Calculated properties

Sr2HfZrO6 (space group P21/c), (001) surface plane, t_film = 5.9 Å
functional: HSE06@PBE
electron affinity: 1.54 eV

corundum-type In2O3, (0001) surface plane, t_film = 9.7 Å
functional: DFT (PBE)
computed energy band gap: 1.50 eV
measured: bulk In2O3 (corundum (α), R-3c): optical gap 3.7 eV

AuCuSn2 (space group P-3m1)
functional: SevenNet-0 (machine-learned potential)
elastic stiffness constant C44: 19.23 GPa

rhombohedral Al4C3 (space group R-3m)
functional: DFT (PBEsol)
ΔH_f: -0.11 eV atom⁻¹
measured: formation enthalpy -208 kJ/mol (trigonal, 298.15 K)

ordered SnS0.5Te0.5 (space group R-3m), (11-20) surface plane, t_film = 4.3 Å
functional: HSE06 hybrid DFT
computed lowest direct band-gap energy E_dir: 1.852 eV

hexagonal diamond Si (space group P63/mmc)
functional: HSE06 hybrid DFT
computed energy band gap: 1.00 eV
measured: optical gap 1.2 eV (4H, single crystal)

Pb5CdTe6 (space group P-1), neutral Te-on-Pb antisite defect (Te_Pb) (site 2 of 3), 24 atoms per supercell
functional: HSE06 hybrid DFT
computed largest energy gap near the Fermi level: 1.064 eV
computed energy gap between occupied and unoccupied states: 1.064 eV

HfSn3S8 (space group R-3m)
functional: HSE06@PBE
computed largest energy gap near the Fermi level: 1.547 eV
computed energy gap between occupied and unoccupied states: 1.547 eV

ordered AlP0.375As0.625 (space group R3m), neutral Al monovacancy (V_Al) (site 3 of 8), supercell size: 48 atoms, reference: pure elements
functional: PET-OMat-S (machine-learned potential)
defect formation energy: 4.88 eV

C (space group Fmmm), 2D sheet, 2-layer-thick film
functional: rev-vdW-DF2
E_vac − E_F: 4.34 eV
measured: C (graphene): work function 4.5 eV (monolayer, neutral graphene)

skippenite (Bi2Se2Te) (space group R-3m), sheet, 2 layers
functional: r2SCAN+rVV10
ionisation energy: 5.73 eV

VSnSe3S, 2D sheet
functional: DFT (PBE)
net spin moment: 0.12 μB per atom